Calculated properties

r2SCAN meta-GGA gives Hf4Zr3ScAl12 (P1) a mean Sc–neighbor distance (13 nearest neighbors) of 3.093 Å.